Computed values

1. BaZn5 (space group Cmcm), (100)-oriented surface, Zn-terminated, with Zn and Zn beneath and, on the other side, BaZn-terminated, with Zn beneath: r2SCAN average surface energy 0.88 J m-2, average tensile surface stress (τ11 + τ22)/2 0.5 N/m
2. TeSe5 (space group C2), (100) surface, ending in 2 Se over TeSe: r2SCAN+rVV10 average surface energy 0.19 J m-2, average tensile surface stress (τ11 + τ22)/2 0.3 N/m
3. V3O5F (space group Pmn21), (013)-oriented surface, terminated by 2 O, with O beneath and, on the other side, O-terminated, with OF beneath: r2SCAN average surface energy 0.81 J m-2, average tensile surface stress (τ11 + τ22)/2 0.9 N/m
4. CaCoTe2O8 (space group Cmmm), (111)-oriented surface, terminated by half a layer of CoO2, with O beneath: r2SCAN+U average surface energy 0.96 J m-2, position of filled surface states above the valence band edge 0.61 eV, average tensile surface stress (τ11 + τ22)/2 0.1 N/m
5. TmAgSi (space group P-62m), (0001)-oriented surface, Tm3Si-terminated, with Ag3Si2 beneath and, on the other side, Ag3Si2-terminated, with Tm3Si beneath: r2SCAN average surface energy 1.81 J m-2, average tensile surface stress (τ11 + τ22)/2 1.3 N/m
6. Ba3Al2Ge2 (space group Immm), (011)-oriented surface, Ba-terminated, with Ba and Ge beneath and, on the other side, Ba-terminated, with Ge beneath: r2SCAN average surface energy 0.78 J m-2, average tensile surface stress (τ11 + τ22)/2 0.7 N/m
7. MgSn2F6 (space group P21/c), (011) surface, ending in F over Sn and, on the other side, ending in F over F and Sn: r2SCAN average surface energy 0.35 J m-2, position of filled surface states above the valence band edge 0.23 eV, average tensile surface stress (τ11 + τ22)/2 0.1 N/m
8. La6Mg23Sb (space group Fm-3m), (100)-oriented surface, terminated by 4 Mg, with 4 Mg and La beneath and, on the other side, La4Mg3Sb-terminated, with 4 Mg beneath: r2SCAN average surface energy 0.85 J m-2, average tensile surface stress (τ11 + τ22)/2 0.6 N/m